An O atom (neighbours Zn at 1.99 Å (which has 5 O), Zn at 2.03 Å (5 O), Zn at 2.06 Å (4 O), In at 2.19 Å (4 O); 3.07 Å from the defect) at an O vacancy holding one H (charge 0; as H on metal; the missing O was bonded to 1 In, 1 Ga and 1 Zn; nearest metals Ga at 2.0 Å, In at 2.0 Å, Zn at 2.1 Å, Zn at 2.8 Å and Ga at 3.0 Å) in a-InGaZnO4 (cooling rate 3 K/ps) was studied in HSE06 on r²SCAN geometries (remark: not checked against measurements; a learned potential made the glass; it may ionize in a larger cell; this form is never the stable one in HSE06), where its isotropic ¹⁷O hyperfine coupling equals -74.7 MHz, its principal ¹⁷O hyperfine value (smallest in size) equals -63.9 MHz, its principal ¹⁷O hyperfine value (middle in size) equals -65.2 MHz and its principal ¹⁷O hyperfine value (largest in size) equals -95.0 MHz.